Computed values

r2SCAN+U gives MnSO4 in Cmcm a ρ_calc of 3.44 g/cm³ and a decomposition energy (negative if stable) of -130 meV per atom. Experimentally, MnSO4 (Cmcm) has a density of 3.46 g/cm³ (α, X-ray density, from lattice constants).
r²SCAN gives ReTeSe in F-43m a ρ_calc of 9.58 g/cm³ and a crystal binding energy relative to isolated atoms of 4.42 eV per atom.
r²SCAN gives ZrTi₁₅N₁₆ in Im3̄m, #229 a ρ_calc of 5.55 g/cm³, a decomposition energy (negative if stable) of 16 meV per atom, a crystal binding energy relative to isolated atoms of 6.69 eV per atom and a N(EF) of 0.37 per eV per atom.
r2SCAN+rVV10 predicts that cubic Bi₂Sn₂O₇ has a ρ_calc of 8.57 g/cm³, a decomposition energy (negative if stable) of 17 meV per atom and a crystal binding energy relative to isolated atoms of 4.60 eV per atom.